{"compound": "InGa2Al2P5", "space_group": "Cm", "method": "PET-OMat-S (machine-learned potential)", "compression modulus [GPa]": 74}
{"compound": "Sc4InSiC2", "space_group": "P-6m2", "method": "SevenNet-l3i5 (machine-learned potential)", "compression modulus [GPa]": 97}
{"compound": "Zn2SnGeN4", "space_group": "I-4", "method": "HSE06", "compression modulus [GPa]": 168}
{"compound": "Nb5WC3N3", "space_group": "P3m1", "method": "PET-OMAD-S (machine-learned potential)", "compression modulus [GPa]": 306}
{"compound": "lithium strontium antimonide (LiSrSb)", "space_group": "P63/mmc", "method": "PBEsol", "compression modulus [GPa]": 36}
{"compound": "Mg3Te2Cl2", "space_group": "I213", "method": "PBEsol", "compression modulus [GPa]": 35}
{"compound": "strontium magnesium arsenide (Sr3Mg2As4)", "space_group": "C2/m", "method": "PBEsol", "compression modulus [GPa]": 46}
{"compound": "lead aluminum niobium oxide (Pb2AlNbO6)", "space_group": "Pmm2", "method": "PBEsol", "compression modulus [GPa]": 161}
{"compound": "ZrTiBr8", "space_group": "P2", "method": "MACE-MPA-0+D3(BJ) (machine-learned potential)", "compression modulus [GPa]": 13}
{"compound": "Ca-Pd-Cu-Zn compound CaPdCuZn", "space_group": "R3m", "method": "PET-MAD-S 1.6 (machine-learned potential)", "compression modulus [GPa]": 58}
{"compound": "Al5AsSb4", "space_group": "R3m", "method": "MACE-MPA-0 (machine-learned potential)", "compression modulus [GPa]": 55}
{"compound": "Mg-Ti-Rh compound Mg3TiRh4", "space_group": "P4/mmm", "method": "PBEsol", "compression modulus [GPa]": 149}
{"compound": "PtSi", "space_group": "P4/nmm", "method": "r2SCAN", "compression modulus [GPa]": 195}
{"compound": "LaMn2AlGaSi", "space_group": "P4mm", "method": "PBEsol", "compression modulus [GPa]": 100}
{"compound": "Pt-Cu-Ag compound Pt2Cu5Ag", "space_group": "I4/mmm", "method": "PBEsol", "compression modulus [GPa]": 189}
{"compound": "FeCoAl2", "space_group": "Fm-3m", "system": "at 15 GPa", "method": "PBEsol", "compression modulus [GPa]": 256}
{"compound": "Ti3Ru3GeSi2", "space_group": "P-62m", "method": "PET-OMat-S (machine-learned potential)", "compression modulus [GPa]": 188}
{"compound": "WRuCoPd", "space_group": "Pmmm", "method": "PET-OMat-S (machine-learned potential)", "compression modulus [GPa]": 243}
{"compound": "Zr-Co-Al-In compound Zr3Co6Al2In", "space_group": "Immm", "method": "PBEsol", "compression modulus [GPa]": 175}
{"compound": "Zr-Ru-Hg compound Zr2RuHg", "space_group": "P4/mmm", "method": "PBEsol", "compression modulus [GPa]": 145}
{"compound": "silver gold sulfide (Ag3AuS2)", "space_group": "R32", "method": "PBEsol", "compression modulus [GPa]": 57}
{"compound": "Sr-Cu compound SrCu2", "space_group": "P6/mmm", "method": "BEEF-vdW", "compression modulus [GPa]": 40}
{"compound": "indium gallium aluminum nitride (In2GaAl2N5)", "space_group": "Imm2", "method": "PBEsol", "compression modulus [GPa]": 170}
{"compound": "Ag-La-Pt compound AgLaPt", "space_group": "P4/nmm", "method": "PBEsol", "compression modulus [GPa]": 99}
{"compound": "Sc5YN6", "space_group": "P-3m1", "method": "PET-OMAD-S (machine-learned potential)", "compression modulus [GPa]": 195}
{"compound": "Hf-Co compound HfCo3", "space_group": "Pm-3m", "method": "PET-OMat-S (machine-learned potential)", "compression modulus [GPa]": 166}
{"compound": "V-Mo compound VMo", "space_group": "P4/mmm", "system": "3 + 3 superlattice", "method": "PBEsol", "compression modulus [GPa]": 238}
{"compound": "TiIrAl3", "space_group": "P3m1", "method": "HSE06", "compression modulus [GPa]": 142}
{"compound": "Cd3Mg3S2Se4", "space_group": "P3m1", "method": "PET-OMat-S (machine-learned potential)", "compression modulus [GPa]": 47}
{"compound": "Sn3S2Se2Te2", "space_group": "P3m1", "method": "rVV10", "compression modulus [GPa]": 31}
{"compound": "Mg-Y-Fe compound MgYFe4", "space_group": "F-43m", "method": "PET-OMat-S (machine-learned potential)", "compression modulus [GPa]": 73}
{"compound": "scandium indium nitride (Sc2InN3)", "space_group": "Pmmm", "method": "r2SCAN", "compression modulus [GPa]": 203}